Calculated properties

| compound | space group | case | method | ΔV/V0 [%] |
|---|---|---|---|---|
| trigonal ordered Ge0.625Si0.375 | P3m1 | at 2 GPa | PBE | -2.603 |
| monoclinic AlCuI3Br | Cm | at 1 GPa | PBE+D3(BJ) | -4.572 |
| hexagonal BiInS2 | P-6m2 | at 6 GPa | PBEsol | -14.67 |
| hexagonal AlInO3 | P63/mmc | at 3 GPa | PBEsol | -1.463 |
| hexagonal AlRu3W3Si2 | P-62m | at 2 GPa | PBE | -0.836 |
| rhombohedral Rh3La | R-3m | at 3 GPa | PBEsol | -1.710 |
| hexagonal Al2Zn2O5 | P63/mmc | at 12 GPa | PBEsol | -5.591 |
| tetragonal TiPbCu2O4 | I-4m2 | at 10 GPa | PBE | -7.276 |
| trigonal SnZr2SrBa2O9 | P3m1 | at 16 GPa | PBE | -8.529 |
| FeWS3Se | P3m1 | at 0.5 GPa | rev-vdW-DF2 | -1.064 |
| TiVMoN3 | P3m1 | at 2 GPa | PBEsol | -0.584 |
| CdCl2-type NiCl2 | - | at 4.5 GPa | PBE+D3(BJ) | -10.52 |